formula & system & theory & remark & result \\
\hline
(101) surface of α-cristobalite SiO2 with 4.9 Q³ silanols/nm² & band of the skeletal bend at C bonded to three C and N (mixed with the skeletal bend at Mo bonded to three N and O; rock of CH3 bonded to C; one mode per cell) at the reacting site after the step O-H* + Mo(NtBu)2(NMe2)2 → O-Mo(NtBu)2(NMe2)* + HNMe2, computational cell 1.6 nm² in area & rev-vdW-DF2 & not checked against measurements; the product may have lower forms & IIR per cell (E ⊥ surface) 0.7 km/mol \\
fluorinated monoclinic HfO2(-111), with 18.3 F per nm² & band of the Hf-F stretch of F bonded to two Hf (mixed with the skeletal bend at Hf bonded to four F and three O; skeletal bend at Hf bonded to three F and four O; the lower in wavenumber of 2 such; 3 modes per cell), computational cell 1.3 nm² in area & rev-vdW-DF2 & not checked against measurements; less sure, as it couples to atoms that were held & IIR per cell (E ⊥ surface) 9.3 km/mol \\
H/Si(110) (H-capped everywhere but the reacting site) & band of the symmetric C-H stretch of CH3 bonded to Si (one mode per cell) at the reacting site after the step SiH3CH3(g) → SiH3* + CH3* (at two bonded surface atoms (bare Si and bare Si)), computational cell 1.3 nm² in area & rev-vdW-DF2 & not checked against measurements; the product may have lower forms & IIR per cell (E ⊥ surface) 2.2 km/mol \\
β-phase Si3N4 (0001) surface with areal densities of 6.0 NH2/nm² and 6.0 NH/nm² & band of the rock of NH2 bonded to Si (3 modes per cell) at the reacting site before the step N-H* + Ru(EtCp)(dmpd) → N-Ru(EtCp)* + Hdmpd (dmpd = 2,4-dimethylpentadienyl), computational cell 1.5 nm² in area & r2SCAN+rVV10 & not checked against measurements & IIR per cell (E ⊥ surface) 6.5 km/mol \\
uncovered (111) face of iridium & band of the Ir-H stretch of IrH bonded to 9 Ir and Si (one mode per cell) at the reacting site before the step SiH2Cl* → SiH2* + Cl* (earlier: SiH2Cl2 dissociates at its bond to Cl), computational cell 1.0 nm² in area & PBEsol & not checked against measurements; one H had left the Si atom beforehand, which the equation doesn't show & IIR per cell (E ⊥ surface) 0.2 km/mol \\
uncovered (111) face of aluminum & band of the bend of CH bonded to two C (mixed with the C-C stretch of CH bonded to two C; bend of CH bonded to two C and Ru; the 3rd highest in wavenumber of 6 such; one mode per cell) at the reacting site after the step RuCp2 → Ru(C5H5)* + C5H5*, computational cell 1.1 nm² in area & PBEsol & not checked against measurements; the product may have lower forms & IIR per cell (E ⊥ surface) 0.1 km/mol \\
ruthenium(0001) carrying a quarter monolayer of oxygen in hcp hollows, (2×2) & band of the rock of CH3 bonded to C (mixed with the wag of CH2 bonded to C and Zn; the 2nd highest in wavenumber of 4 such; 2 modes per cell) at the reacting site after the step ZnEt2 → ZnEt* + Et*, computational cell 1.0 nm² in area & rev-vdW-DF2 & not checked against measurements; the product may have lower forms & IIR per cell (E ⊥ surface) 34 km/mol \\
H2S/zb-ZnS(110) (one molecule per top-layer Zn, 1/3 dissociated into SH and H) & band of the Mo-O stretch of O bonded to Mo (the higher in wavenumber of 2 such; one mode per cell) at the reacting site after the step S-H* + MoO2Cl2 → S-MoO2Cl* + HCl, computational cell 1.2 nm² in area & PBEsol & not checked against measurements; the product may have lower forms & IIR per cell (E ⊥ surface) 60 km/mol \\
AlN(10-10) surface with each top-layer Al capped by one OH and each top-layer N by one H & band of the antisymmetric C-H stretch of CH3 bonded to Si (6 modes per cell) at the reacting site after the step O-H* + SiMe3(NMe2) → O-SiMe3* + HNMe2, computational cell 0.9 nm² in area & PBEsol & not checked against measurements; the product may have lower forms; rough, from few k-points & integrated IR absorption intensity per cell, summed over both in-plane polarisations 30 km/mol \\
hydroxylated α-Al2O3(0001) surface with 15.3 bridging OH groups per nm² & band of the bend of OH bonded to two Al (the highest in wavenumber of 3 such; one mode per cell) at the reacting site before the step O-H* + SiPh(OMe)3 → O-SiPh(OMe)2* + MeOH, computational cell 1.4 nm² in area & rev-vdW-DF2 & not checked against measurements & IIR per cell (E ⊥ surface) 2.3 km/mol \\
uncovered (110) face of molybdenum & band of the C-H stretch of CH3 bonded to N (the lower in wavenumber of 2 such; 2 modes per cell) at the reacting site before the step NMe2* → NMe* + CH3* (earlier: NMe2 is adsorbed alone), computational cell 1.1 nm² in area & PBEsol & not checked against measurements & IIR per cell (E ⊥ surface) 12 km/mol \\
uncovered (111) face of rhodium & band of the symmetric Rh-F stretch of F bonded to three Rh (one mode per cell) at the reacting site before the step F* + BF2* → BF3 (earlier: BF3 dissociates at its bond to F), computational cell 1.0 nm² in area & rev-vdW-DF2 & not checked against measurements & IIR per cell (E ⊥ surface) 4.3 km/mol \\